- InGaZnO4, recoiling O atom, layered, Ga/Zn-ordered structure, axes b < a < c, bonded to 3 In and 1 Zn, 182-atom cell at 0 K, kicked along [-0.12 -1 0.98], 48° from pointing at a bonded neighbour, on a line that passes 0.6 Å from the Ga atom 4.5 Å ahead, one trajectory after a recoil of 15.7 eV: r2SCAN molecular dynamics (remark: may be off, as a trajectory didn't conserve energy well) ΔE_pot at 28.19 fs (relative to the pristine crystal) 9.43 eV, ΔE_pot at 41.06 fs (relative to the pristine crystal) 11.82 eV, ΔE_pot at 62.84 fs (relative to the pristine crystal) 11.49 eV, ΔE_pot at 93.63 fs (relative to the pristine crystal) 10.85 eV, ΔE_pot at 138.73 fs (relative to the pristine crystal) 10.91 eV, ΔE_pot at 209.39 fs (relative to the pristine crystal) 9.91 eV
- OH-terminated a-Al₂O₃, reconstructed, then dosed with HCl at 5.4 nm⁻², recoil ejection of AlCl3 from the surface, kick along the outward normal to the group AlCl3 as a whole, which has 1 Al-O bond to the surface and whose Al lies 1.57 Å below the highest atom, 1.11 nm² cell at 0 K, one trajectory after a recoil of 5.273 eV: r2SCAN molecular dynamics (remark: may be off, as the trajectory didn't conserve energy well; a learned potential made the glass) vertical displacement of AlCl₃ at 19.3 fs 0.510 Å, vertical displacement of AlCl₃ at 41.8 fs 1.01 Å, vertical displacement of AlCl₃ at 73.3 fs 1.52 Å, vertical displacement of AlCl₃ at 158.8 fs 2.00 Å, vertical displacement of AlCl₃ at 337.3 fs 2.50 Å, vertical displacement of AlCl₃ at 464.8 fs 3.01 Å
- 3C-SiC in F4̄3m, no. 216, Rh_Si, net spin 0 μB at charge +1 and 1 μB at charge 0: DD-r2SCAN (remark: such values missed their lab check) full width at half maximum of the emission band at 0 K for hole capture at charge 0 0.36 eV
- Te on Si's site near the interface of pseudomorphic Si0.75Ge0.25 on Si(001), 2.1 Å into the Si0.75Ge0.25 from interface 1, at a site bonded to 4 Si, Fermi level at the VBM of Si0.75Ge0.25, against trigonal Te and Si: DFT-r2SCAN (remark: one site in one model; includes a wider rearrangement of the stack; not checked against measurements) formation energy of the defect with charge q = +2 1.54 eV, formation energy of the defect with charge q = +1 1.75 eV, formation energy of the defect with charge q = 0 2.19 eV
- GaN, Fᵢ–Be_Ga complex, in its lowest form at each charge: DD-r2SCAN (remark: the pair may not be bound; not checked against measurements) lowest principal value of the elastic dipole tensor for q = -2, E_F = E_VBM (positive = expansive) -0.2 eV, intermediate principal value of the elastic dipole tensor (positive = expansive) for charge state -2, Fermi level at the VBM 2.1 eV, highest principal component of the elastic dipole tensor, P_max (charge state -2, Fermi level at the valence band maximum, positive for expansion of the host) 20.2 eV
- gas-phase reaction Hf(MeCp)2(CH3)2 + Si(OH)(CH3)(OSiH3)2 → Hf(OSi(CH3)(OSiH3)2)(MeCp)(CH3)2 + MeCpH, second reactant: a molecular model of a silanol beside a methyl; surface modeled: a low-k organosilicate; MeCpH: 1-methylcyclopentadiene: ωB97M-V//ωB97X-D3(BJ) (remark: not checked against measurements; part of the path wasn't followed, so the barrier may be higher) H(TS) − H(separated reactants) at 298 K on the singlet (S = 0) surface 48.9 kJ/mol
- the third transition state in the aqueous cleavage of the Si-Ge bond of SiH2(OH)-GeH3 (a cluster model of SiGe) by F⁻ with NH4⁺, 3 further explicit waters, etchant at 1 mol/L, its parts already together, associative path; at this point: H transfer: B3LYP-D4/C-PCM Si–Ge(leaving group) distance 4.156 Å, imag. freq. (abs. value) 1103 cm⁻¹
- monoclinic HfO₂ in P2₁/c, no. 14, Va_O–Nb_Hf complex, charge -2, spin 1/2, on the O site with 4 Hf at a mean 2.20 Å, about C1 symmetry, nucleus: Hf with 6 O at 2.01 to 2.31 Å, 3.1 Å from the atom with the most spin: r2SCAN on HSE06 geometries spin-up minus spin-down electron count in the atom's Voronoi cell -0.022 electrons
- beta-Si₃N₄, Ti_Si–P_Si complex, charge -2, spin 1/2, about C1 symmetry, nucleus: Si with 4 N at 1.67 to 1.77 Å, 2.96 Å from the atom with the most spin: PBEsol on HSE06 geometries (remark: the isotropic part lacks core polarization) ²⁹Si isotropic hyperfine coupling constant -23.0 MHz, ²⁹Si dipolar hyperfine coupling T (A∥ = a_iso + 2T) -0.63 MHz
- H-Ge(110) surface with each top Ge atom singly terminated, etch step F2(g) → 2 F (together on the site's own Ge), with the surface's Ge-Ge and Ge-Ge parted, and Ge-Ge formed (the first reaction of F2 near the Ge-H end group's bond of (*Ge)(*GeH)2GeH), 1.36 nm² cell: r2SCAN+rVV10 ZPE(product) − ZPE(separated reactants) 0.05 eV
- amorphous indium gallium zinc oxide with an atomic ratio of In:Ga:Zn = 5:1:6, O atom (bonded to 3 In and 1 Zn; 3.95 Å from the defect) at interstitial H (charge -1; as a hydroxyl; nearest metals Zn at 2.3 Å, In at 2.5 Å, Ga at 2.8 Å, In at 3.0 Å and Zn at 3.2 Å): DFT-r2SCAN (remark: not checked against measurements; a learned potential made the glass; it may ionize in a larger cell; metals trap two of the electrons, and in HSE06 such forms are almost never as stable as charge +1; includes a lasting rearrangement of the glass; without the cell's charged background, about 0.2 eV higher per unit of positive charge; with the core hole its sign may differ) O 1s XPS binding energy shift (initial-state approximation) referenced to the mean of all O sites in the defect-free film 0.36 eV, initial-state ΔBE(O 1s) vs. the same atom without the defect -0.39 eV
- an intermediate of the gas-phase insertion RuCl2(CO)3 + SiCl2 → Ru(SiCl3)Cl(CO)3, singlet, with both the old and the new bonds: ωB97M-V//ωB97X-D3(BJ) (remark: not checked against measurements) H − H(separated reactants) at 298 K -237.6 kJ/mol
- InGaZnO₄ (space group R3m) doped with 1.4×10²¹ cm⁻³ Mn on 11.1% of the Zn sites, crystal with Ga and Zn in separate layers, periodic array of neutral dopants, at the undoped r2SCAN lattice, no spin-orbit coupling: LAK on r2SCAN geometries (remark: not checked against measurements; the valence band edge is ill-defined) calculated mean E − E_VBM of the third-lowest majority-spin impurity band in the gap 1.70 eV, calculated bottom of the third-lowest majority-spin impurity band in the gap (above the valence band edge) 1.66 eV, calculated top of the third-lowest majority-spin impurity band in the gap (above the valence band edge) 1.73 eV, electron filling of the third-lowest in-gap impurity band in the majority-spin channel 100 %, share on Mn of the third-lowest majority-spin impurity band in the gap 71 %, share on Mn's neighbors of the third-lowest majority-spin impurity band in the gap 17 %
- Hf–O bond-breaking reaction between OH⁻ and Hf(OSiH₃)₂(OH)-OSiH₃ (hafnium silicate in the cluster approximation) under aqueous conditions, 3 further explicit waters, etchant at 1 mol/L, hydrolysis: LC-ωPBE-D3(BJ)/SMD//B3LYP-D4 (remark: this method missed its lab check; includes the metal's uptake of water; the metal may hold too few waters; forms with a further bridge, which can be much lower, were left out) Gibbs free energy of the reactant complex relative to the separated reactants at 25 °C -78.3 kJ/mol, free energy barrier to Hf–O bond breaking measured from the isolated reactants at 25 °C -21.4 kJ/mol, ΔG of the product complex vs. separated reactants (25 °C) -52.2 kJ/mol
- 2D In₂S₃ monolayer of the α-In₂Se₃ structure type, at +4% biaxial strain, in a form with sixfold metals and the middle anion off-centre, on the polar form's lattice: DFT (LDA) (remark: not checked against measurements) energy relative to the polar form 60.05 meV per 5-atom cell
- amorphous gallium zinc oxide with an atomic Ga:Zn ratio of 1:5, O atom (bonded to 1 Ga and 3 Zn; 2.87 Å from the defect) at an O vacancy (charge 0; the missing O was bonded to 1 Ga and 3 Zn; nearest metals Ga at 1.4 Å, Zn at 1.7 Å, Zn at 2.0 Å, Zn at 2.3 Å and Zn at 3.4 Å): DFT-r2SCAN (remark: such values missed their lab check; a learned potential made the glass) oxygen-17 quadrupolar coupling C_Q -2.15 MHz, EFG tensor asymmetry 0.83
- amorphous gallium zinc oxide with an atomic Ga:Zn ratio of 1:1, O atom (bonded to 1 Ga and 3 Zn; 3.03 Å from the defect) at interstitial H (charge -1; as a hydroxyl; nearest metals Ga at 2.5 Å, Zn at 2.6 Å, Zn at 2.7 Å, Ga at 2.7 Å and Ga at 3.6 Å): LAK on r2SCAN geometries (remark: such values missed their lab check; a learned potential made the glass; metals trap two of the electrons; includes a lasting rearrangement of the glass) oxygen-17 quadrupolar coupling C_Q 2.20 MHz
- O vacancy with added H near the HfO₂/GaN(0001) interface, 0.8 Å into the amorphous HfO2 from interface 1, the Ga face, (0001), of GaN against HfO2: DFT-HSE06 (remark: one site in one model) integrated spin density in charge state 0 1 μ_B, shortest bond distance from the H atom, to a neighbouring Ga, charge state 0 1.837 Å, IAO charge of the H atom, charge state 0 -0.23 e, Hirshfeld spin population of the most spin-polarized atom, Hf, charge state 0 0.30 μ_B
- HBr adsorbed on the clean Re(0001) surface, coverage 0.95 per nm², intact: r2SCAN+rVV10 (remark: at best metastable, as a reacted form is lower in r2SCAN+rVV10) surface deformation energy 0.04 eV, deformation energy of the adsorbate 0.00 eV, ΔE_int of the deformed adsorbate and slab -0.56 eV, change in nonlocal dispersion energy on adsorption -0.23 eV, change in vibrational zero-point energy (ZPE) due to adsorption 0.03 eV, maximum adsorbate vibrational wavenumber (harmonic approximation) 2440 cm⁻¹
- reaction Rh(EtCp)(chd)* + O* → Rh(chd)* + cyclo[C(CH2CH3)(O)CHCHCHCH]* on Rh(111) precovered with 7.6 O per nm², 1.57 nm² cell, chd: 1,3-cyclohexadiene: r2SCAN+rVV10//rev-vdW-DF2 (remark: the same calculation in rev-vdW-DF2 missed its lab check on clean surfaces' barriers; the energy of spin polarization is rev-vdW-DF2's; the layer rearranges into a lower form than its reference; includes a transfer of charge that depends on the cell, and is probably overstated; the layer has a lower arrangement that the search missed; the layer rearranges into a higher form than its reference, and a lower one may exist; the search may have missed a lower arrangement of the layer; the path may rise further; only an estimate, as no saddle converged; the slab's lower magnetic state isn't used) reaction barrier referenced to the separately adsorbed reactants 1.56 eV
- Si-doped anatase TiO₂ (I41/amd) with 6.25% of the Ti sites substituted (1.8×10²¹ cm⁻³), periodic array of neutral dopants, at the undoped r2SCAN lattice, no spin-orbit coupling: DFT-r2SCAN (remark: not checked against measurements) root-mean-square matrix element for electron scattering by dopants, multiplied by the cell volume, at wavevector transfer 0.66 Å⁻¹ and 0.12 eV from the band edge 26 eV Å³
- a single Bi adatom on monolayer MoSe2: r2SCAN+rVV10 in VASP (remark: this method missed its lab check on barriers) E_d (hopping, easiest direction) 0.023 eV
- Cu in Fm3̄m, no. 225, ordered substitutional alloy with Mn occupying 1/16 of the Cu sites, neutral Cu15Mn cell of symmetry Im-3m, in tension along [110], other stresses relaxed: DFT-r2SCAN [001] lateral strain at a longitudinal tensile strain of 8.1% -8.0 %, [001] lateral strain at a longitudinal tensile strain of 8.8% -8.8 %, [001] lateral strain at a longitudinal tensile strain of 10% -10.7 %
- bare Mo(110), reaction WF6 → WF5* + F* (dissociative adsorption), 1.12 nm² cell: rev-vdW-DF2//r2SCAN+rVV10 (remark: r2SCAN+rVV10 missed its lab check on barriers; a barrierless path may exist; a higher saddle may lie on the way; other bonds change too; the saddle covers only a later part of the step; the saddle covers only part of the step) reverse activation barrier E_a(rev) 1.15 eV